Within HSE03, CuPdCo8Ni (Cm) (remark: doubtful: it includes the strain energy of another functional's geometry) is found to have an energy of mixing from Pd2Co8Ni and Cu2Co8Ni in the C2/m structure of -7.147 meV/atom.